DFT-PBEsol gives Ga₄Sb₃P (P-43m, cubic) (-1.5% strain applied along the [111] axis) a lowest optical phonon at the zone centre (negative if imaginary) of 55.06 cm⁻¹.

hybrid DFT (HSE06) predicts that CsRb2NaF4 (Imm2) has a lowest optical phonon at the zone centre (negative if imaginary) of 13.07 cm⁻¹.